With PET-MAD-S 1.6 (machine-learned potential), we obtain for BaHgSe2 (space group Amm2) (-1% uniaxial strain along [100]) an energy relative to the unstrained cell of 0.480 meV/atom and a uniaxial stress, positive in tension of -0.481 GPa. Calculations on trigonal Ti2NbIr9 (space group P-3m1, no. 164) with PBEsol yield a calculated band gap of 0.0 eV. Calculations on Sr2CaZn (space group P4mm) with r²SCAN+rVV10 yield a volume of 38 Å³/atom. With r²SCAN, we obtain for Ta6NiPt3 (space group Amm2) (-0.75% biaxial strain in the (100) plane) a lowest optical phonon at the zone centre (negative if imaginary) of 23.54 cm⁻¹. Calculations on trigonal Ba3Zn2 (space group P-3m1, no. 164) with PET-OMAD-S (machine-learned potential) yield an elastic constant C44 of 10.29 GPa, a Poisson's ratio (Hill average) of 0.263, a longitudinal speed of sound in a polycrystal of 2.441 km/s, a transverse speed of sound in a polycrystal of 1.385 km/s and an elastic Debye temperature of 135.9 K. With r²SCAN, we obtain for triclinic Cs2Zn3Zr2S8 (space group P-1, no. 2) (remark: doubtful) a mean electron effective mass of 1.56 m_e. With PBEsol+D3(BJ)-ATM, we obtain for trigonal K3H2Cl (space group P-3m1, no. 164) a shear modulus (Hill average) of 11.04 GPa, a Young's modulus (Hill average) of 27.22 GPa, an elastic constant C11 of 29.93 GPa, an elastic constant C12 of 9.42 GPa and an elastic constant C13 of 11.55 GPa. With PBEsol, we obtain for trigonal ordered CaAuP0.5Sb0.5 (space group P3m1, no. 156) (at 1 GPa) a lowest optical phonon at the zone centre (negative if imaginary) of 56.71 cm⁻¹. Calculations on rhombohedral HgSn4S5 (space group R-3m, no. 166) with MACE-MPA-0 (machine-learned potential) yield an elastic constant C11 of 44.44 GPa, an elastic constant C12 of 84.64 GPa, an elastic constant C13 of 51.82 GPa, an elastic constant C33 of 74.52 GPa and an elastic constant C44 of -65.76 GPa. With r²SCAN+D3(BJ), we obtain for monoclinic P2Se (space group C2/m, no. 12) a lattice constant a of 11.03 Å, a lattice constant b of 3.310 Å, a lattice constant c of 8.960 Å, a density of 3.294 g/cm³, a mean distance to the nearest neighbour of 2.261 Å and a mean distance from Se to its 2 nearest neighbours of 2.293 Å. Calculations on tetragonal thallium monofluoride (TlF) (space group P4/nmm, no. 129) (at 1 GPa) with DD-PBE0+SOC yield a calculated smallest direct gap of 4.041 eV. Calculations on CaSc2TiO6 (space group R3) with PBEsol yield an elastic Debye temperature of 634.6 K. With WC, we obtain for tetragonal La2SbTe (space group P4/mmm, no. 123) a formation energy of -1.5 eV/atom. With MVS, we obtain for K2HfCl2I4 (space group C2/m) (+2.4% uniaxial strain along [001]) a calculated smallest direct gap of 2.908 eV. Calculations on cubic carbon ditelluride (CTe2) (space group Pa-3, no. 205) with r²SCAN+D3(BJ) yield a formation energy of 1.1 eV/atom. With rSCAN, we obtain for tetragonal tantalum(II) oxide (TaO) (space group P4/nmm, no. 129) a density of states within about 0.2 eV of the Fermi level of 0.627 states/eV per atom and a mean Fermi velocity of 4.030 10⁵ m/s. With LDA, we obtain for tetragonal MgAgZn (space group I4mm, no. 107) (same cell size and shape as MgRhZn) a density of states within about 0.2 eV of the Fermi level of 0.231 states/eV per atom and a mean Fermi velocity of 11.13 10⁵ m/s. Calculations on RaGa2Br6 (space group R3) with LAK yield a mean electron effective mass of 1.20 m_e. Calculations on LuAlSi2 (space group P-3m1) with LDA (remark: doubtful) yield a density of states within about 0.2 eV of the Fermi level of 0.294 states/eV per atom. With AM05, we obtain for tetragonal CdHfN2 (space group I-42d, no. 122) a mean electron effective mass of 0.47 m_e. With HSE06, we obtain for Sr2Li2SiGe (space group P4mm) a lowest optical phonon at the zone centre (negative if imaginary) of 95.97 cm⁻¹. Calculations on rhombohedral B3AlP2As2 (space group R3m, no. 160) with PET-MAD-S 1.6 (machine-learned potential) yield a bulk modulus of 116 GPa. With HSE06, we obtain for hexagonal MnAu5 (space group P-62m, no. 189) (at 3 GPa) a lowest optical phonon at the zone centre (negative if imaginary) of 57.91 cm⁻¹. With r²SCAN, we obtain for TlRhF6 (space group R-3) a formation energy of -1.9 eV/atom.